MgZn2Se3 (33-1) surface (Cc), outermost layer MgZn2Se3, subsurface MgZn2Se3, from the bulk band edges by HSE -> E_vac − E_CBM 3.7 eV
beta-magnesium pyrophosphate (C2/m), Sc at the Mg position (Sc_Mg) by HSE -> donor level (0/+) above E_v 5.90 eV, donor level (0/+) below E_c 1.59 eV
BeAs2 (C2/c), Sn at the As position (Sn_As), at (0.24, 0.31, 0.25), Wyckoff 8f, defect E_form minimized over allowed chemical potentials by r²SCAN with HSE06 band edges -> formation energy with the Fermi level at midgap 1.14 eV
Mg2Ge2As3P (100) surface (C2), outermost layer a half-occupied layer of As, subsurface MgGe, from the bulk band edges by HSE -> E_vac − E_VBM 5.6 eV
manganese carbodiimide (10-14) surface (R-3m), outermost layer N, subsurface MnC by r²SCAN -> calculated electronic band gap of the surface 1.82 eV
Mg2OSe (Pmmn), O self-interstitial (O_i) by r²SCAN with HSE06 band edges (remark: further charges may be stable) -> transition level (2-/0) above E_v 2.30 eV, transition level (2-/0) below E_c 1.27 eV
Ba2MgO3 (001) surface (C2/c), outermost layer O, subsurface Ba, from the bulk band edges by HSE -> E_vac − E_CBM 0.2 eV
IrF3 (R-3c), interstitial Cu by HSE -> donor level (0/+) above E_v 2.34 eV, donor level (0/+) below E_c 0.89 eV, acceptor level (-/0) above E_v 2.48 eV, acceptor level (-/0) below E_c 0.75 eV
monoclinic hafnium oxide, N–Ti defect pair (N_O–Ti_Hf) by HSE (remark: the host may rearrange around N_O(+3)) -> E_b for N_O^{•••} + Ti_Hf^{×} ⇌ (N_O-Ti_Hf)^{•••} (energy released on pairing) 1.24 eV
La2BiO2 (I4/mmm), (103) surface, ending in O over La2Bi by r²SCAN -> work function φ 2.8 eV
Zr3GeO (Cmcm), neutral O-site vacancy (V_O), O-rich chemical potentials by r²SCAN -> defect formation enthalpy ΔH_f 5.6 eV
indium phosphide, indium–phosphorus divacancy (V_In–V_P) by r²SCAN -> donor level (0/+) above E_v 0.09 eV, transition level (2-/0) above E_v 0.63 eV
CaZn2Sb2 (0001) surface (P-3m1), outermost layer Zn, subsurface Sb, from the bulk band edges by HSE -> E_vac − E_CBM 3.9 eV
lithium calcium germanate (I-42m), O-site vacancy (V_O) by HSE (remark: further charges may be stable) -> double donor level (+/2+) above E_v 2.33 eV, double donor level (+/2+) below E_c 3.84 eV, donor level (0/+) above E_v 2.51 eV, donor level (0/+) below E_c 3.66 eV
ordered W0.75Mo0.25 (011) surface (P2/m), outermost layer a half-occupied layer of Mo, subsurface W by r²SCAN -> average surface stress (f_xx + f_yy)/2 (positive in tension) 3.3 N/m
LaMg2NbN4 (Pmn21), self-localized hole by r²SCAN (remark: no self-trapped carrier was found) -> polaron stabilization energy 0.00 eV
Rb3W2Cl9 (0001) surface (P63/mmc), outermost layer Rb, subsurface 3 Cl by r²SCAN+U+rVV10 -> change in distance of the outermost Rb atoms from the slab midplane on relaxation -0.25 Å
sulvanite Cu3NbS4 (P-43m) by r²SCAN -> hull distance 0.0 meV/atom, atomization energy per atom 4.46 eV/atom, mass per unit volume 4.14 g cm⁻³
KBaYSi2O7 (P21/c), P on Si's site, site 4e at 0.33 0.73 0.38 by HSE -> transition level (-/+) above E_v 5.20 eV, transition level (-/+) below E_c 1.28 eV
HoCuS2 (Pnma), S self-interstitial (S_i) by r²SCAN with HSE06 band edges (remark: further charges may be stable; 4f levels left out) -> transition level (2-/0) above E_v 1.73 eV, transition level (2-/0) below E_c 0.90 eV
MgHgZn2Se4 (I-42m), Li at the Zn position (Li_Zn) by r²SCAN+rVV10 with HSE06 band edges (remark: further charges may be stable) -> no. of unpaired e⁻ (charge 0) 1, no. of unpaired e⁻ (charge -1) 0.00
NaBaPdH3 (0001) surface (P63/mmc), outermost layer a half-occupied layer of Na, subsurface BaPdH3, from the bulk band edges by HSE -> E_vac − E_VBM 3.0 eV
cubic yttrium oxide, Hf–vacancy defect pair (Hf_Y–V_O) by r²SCAN (remark: at or just beyond a band edge in HSE06) -> triple acceptor level (3-/2-) above E_v 5.31 eV
Ag2GaAlO4 (P-3m1), N at the O position (N_O), crystallographic site 2d, x/a = 1/3, y/b = 2/3, z/c = 0.08 by r²SCAN with HSE06 band edges (remark: further charges may be stable) -> no. of unpaired e⁻ (charge 0) 1, no. of unpaired e⁻ (charge -1) 0.00